compound & symmetry & system & method & remark & conduction band minimum below the vacuum level [eV] & experiment \\
\hline
(11-20) rhombohedral AlBAs2 surface & R3m, #160 & film thickness 9.1 Å & PBE & - & 4.49 & - \\
(1 0 0) orthorhombic RuSeTe surface & Pmn21, #31 & film thickness 9.9 Å & HSE06 & doubtful: the step to a band edge, which was taken from another method's bands, may not hold here & 4.72 & - \\
(0 1 0) beta-Ga2Se3 surface & - & film thickness 5.8 Å & PBEsol & - & 4.15 & - \\
beta-GaSe & - & atomically thin sheet, 3 ML & LDA & - & 4.17 & GaSe (phase not stated): electron affinity = 3.35 eV \\
Sc3AlN4 & R-3m & (11-20) surface, 7.7 Å film & optB88-vdW & - & 3.38 & - \\
(0 0 1) perovskite MgGeO3 surface & - & film thickness 5.0 Å & r2SCAN & - & 3.62 & - \\
CdI2-type HfS2 & - & atomically thin sheet, 3 ML & MS2 & - & 5.26 & - \\
(0 1 0) monoclinic Zn2CdHg3Te6 surface & Cm, #8 & film thickness 6.7 Å & LDA & - & 3.52 & - \\
(0 1 0) beta-Ag2Te surface & - & film thickness 4.4 Å & PBEsol & - & 3.99 & - \\
(11-20) trigonal Cs2SnF6 surface & P-3m1, #164 & film thickness 9.4 Å & HSE06@PBE & - & 2.35 & - \\
(1 1 0) B1 AlN surface & - & film thickness 5.7 Å & PBE+D4 & - & 3.80 & AlN (wurtzite, P63mc): electron affinity = 1.9 eV (298 K) \\
cuprite (Cu2O) & - & (1 1 1) face, film thickness 9.9 Å & HSE06 & - & 3.92 & Cu2O (cuprite, Pn-3m): electron affinity = 3.1 eV (300 K, approximate value) \\
Pb2Ge2SSe2Te & - & atomically thin sheet & PBEsol & doubtful & 3.26 & - \\
(0 1 0) orthorhombic KCNS surface & - & film thickness 16.4 Å & PBEsol & - & 1.91 & - \\
(11-20) hexagonal CdS surface & - & film thickness 8.3 Å & PBEsol & - & 4.26 & CdS (P63mc): electron affinity = 4.5 eV (approximate value) \\
(1 1 0) cubic Li2S surface & - & film thickness 6.0 Å & rSCAN & - & 2.07 & - \\
(0 1 0) orthorhombic Cd2ZnTe3 surface & Imm2, #44 & film thickness 20.2 Å & PBEsol & - & 4.04 & - \\
monoclinic HfTiAs2Br2 & Pm, #6 & atomically thin sheet, 1L nanosheet & HSEsol & doubtful & 3.57 & - \\
(0 0 1) anatase HfO2 surface & - & film thickness 5.3 Å & PW91 & - & 2.15 & HfO2 (phase not stated): electron affinity = 2.5 eV \\
(10-10) hexagonal GeTe surface & P63/mmc, #194 & film thickness 7.4 Å & PBEsol & - & 4.20 & GeTe (R3m): electron affinity = 4.2 eV (2e+20 carriers per cm³, from Al-Al2O3-GeTe junction, tunnelling) \\
(0 1 0) monoclinic ScCu3In2O6 surface & C2/m, #12 & film thickness 14.8 Å & PBE+U & - & 3.55 & - \\
(11-20) trigonal Ge3Si surface & P3m1, #156 & hydrogen-terminated film, 10.0 Å thick & PBE & - & 3.44 & - \\
(1 0 0) orthorhombic InGa2As3 surface & Imm2, #44 & film thickness 8.1 Å & rSCAN & - & 3.95 & - \\
(1 0 0) tetragonal MgTaNbO6 surface & P-421m, #113 & film thickness 7.1 Å & HSE06@PBE & - & 4.34 & - \\
(1 1 0) CsCl-type CsBr surface & - & film thickness 6.0 Å & PBE & - & 1.28 & - \\
(1 0 0) orthorhombic Ga2AlAs2Sb surface & Pmn21, #31 & film thickness 8.2 Å & LDA & - & 4.17 & - \\
(11-20) trigonal GeSi3 surface & P3m1, #156 & hydrogen-terminated film, 7.7 Å thick & PBEsol & - & 3.24 & - \\
Ge3H & - & atomically thin sheet, outermost H replaced by Br & PBE & - & 5.12 & - \\
(1 0 0) orthorhombic Al3P2As surface & Imm2, #44 & film thickness 5.9 Å & PBEsol & - & 5.22 & - \\
orthorhombic WMo3O12 & Amm2, #38 & atomically thin sheet, 1L nanosheet & HSE06 & doubtful & 7.94 & - \\
ZrSn2S6 & - & atomically thin sheet & LAK & - & 5.54 & - \\
Si2GeSn & R3m & (11-20) surface, 8.2 Å film, hydrogen-capped & PBE & - & 3.47 & - \\